compound; space group; theory; density of states at the Fermi level [per eV per atom]
monoclinic Ag2Ba8Ir; C2/m; r2SCAN+rVV10; 0.66
tetragonal MoRh2V; P4/mmm; DFT-r2SCAN; 0.84
tetragonal CuHf8Pd3; P4/mmm; DFT-r2SCAN; 0.59
tetragonal AgMg8; I4/mmm; DFT-r2SCAN; 0.38
monoclinic Au2Pd8Rh; C2/m; DFT-r2SCAN; 1.03
orthorhombic In2Sr3Zn; Cmmm; DFT-r2SCAN; 0.58
cubic CV3Zn2; P4132; DFT-r2SCAN; 0.50
Eu2LuS3; P-3m1; DFT-r2SCAN; 0.30